Calculated properties

Within PBEsol, ScO2 (C2/m) is found to have a volume per atom of 10.4 A^3/atom.
The (111) surface of Fe (Fm-3m) (9.8 Å slab) was studied in LDA (remark: doubtful), where its largest local magnetic moment (spin contribution) equals 0.000 μB.
Sb substituting for Te (next to 4 Hg) in CdHg4Te5 (I-4) (1 in 15) was studied in LDA (remark: doubtful), where its net magnetic moment of the simulation cell (spin only) equals 0.000 μB and its largest local magnetic moment (spin contribution) equals 0.000 μB.
Within AM05, MgTi4InC2 (P-6m2) is found to have a density of states N(E) averaged over approximately EF ± 0.4 eV of 0.600 states/eV per atom.
Within r²SCAN+D3(BJ), ScTeCl (Pmmn) is found to have a volume per atom of 28.5 A^3/atom.
Within EAM (force field), the (001) surface of Zr8Au (I4/mmm) (4.2 Å slab) is found to have a γ_surf of 1.34 J/m².
Within LAK, NbPdSi (Pnma) is found to have a density of states N(E) averaged over approximately EF ± 0.4 eV of 0.515 states/eV per atom.
A neutral Ti-on-Mn antisite in TiMnCo4 (F-43m) (24-atom cell) was studied in SOGGA, where its density of states N(E) averaged over approximately EF ± 0.4 eV equals 1.220 states/eV per atom, its spin polarisation in the vicinity of the Fermi level equals -36.17 %, its net magnetic moment of the simulation cell (spin only) equals 24.67 μB and its largest local magnetic moment (spin contribution) equals 3.271 μB.
The point defect Sb_Te (site 2 of 4) in TaWS2Te2 (P3m1) (on 1 of 12 sublattice sites) was studied in rVV10 (remark: doubtful: the average over energy may be far from the value at the Fermi level itself, and can even change the other way), where its density of states N(E) averaged over approximately EF ± 0.4 eV equals 0.520 states/eV per atom.
Within PET-OMat-S (machine-learned potential), MoRu5Co (P3m1) is found to have an E_f of 0.07 eV atom⁻¹.
Fe2C (Pbcm) was studied in SevenNet-0 (machine-learned potential), where its volume per atom equals 9.0 A^3/atom.
Within r²SCAN+D3(BJ), a two-dimensional structure of Sn4PtS10 (C2/m) (layer count 2) is found to have an energy of cleavage of 0.31 J/m².
Within PBEsol, the (10-10) surface of Mn5Rh (P-62m) (3.8 Å film) (remark: doubtful: the cells may differ in a second way, such as a distortion that only some of them made, so their differences needn't come from the stated change) is found to have a film thickness (nucleus to nucleus) of 3.027 Å.
Within AM05, the point defect Vac_Au⁰ in La2AuAl7 (P4mm) (40-atom supercell) is found to have a density of states N(E) averaged over approximately EF ± 0.4 eV of 0.391 states/eV per atom.
Within PBEsol, InTeS2 (R-3m) is found to have a bulk elastic modulus of 62 GPa.
The (001) surface of Ni4CuSe8 (F-43m) (4.9 Å slab) was studied in HSE06, where its calculated band-gap energy equals 0.00 eV.